First-principles data

TiV3 (Cmcm), (001) slab, 4.2 Å film by HSE06 (remark: doubtful: it includes the strain energy of another functional's geometry) => surface energy 2.1 J/m2
ZrTi6Sb6 (P6/mmm), (10-11) slab, 12.9 Å film by vdW-DF2 (remark: doubtful: it includes the strain energy of another functional's geometry) => surface energy 0.7 J/m2
MnCu4In (P63mc), (10-10) slab, 4.2 Å film by PET-OMat-S (machine-learned potential) => surface energy 1.2 J/m2
Ca4PbTe5 (I4/mmm), (100) slab, 9.0 Å film by r²SCAN => surface energy 0.6 J/m2
FeCoGaSi (F-43m), (110) slab, 3.9 Å film by HSE06 (remark: doubtful: it includes the strain energy of another functional's geometry) => surface energy 0.6 J/m2
Ta6NbCo6 (R-3m), (10-11) slab, 8.4 Å film by GGA-PBEsol => surface energy 3.3 J/m2
Mg3Y3AuCu2 (P-62m), (10-10) slab, 12.8 Å film by PET-OMAD-S (machine-learned potential) => surface energy 1.1 J/m2
Zr2Ta3Ge4 (P21/c), (100) slab, 13.0 Å film by HSE12 (remark: doubtful: it includes the strain energy of another functional's geometry) => surface energy 1.8 J/m2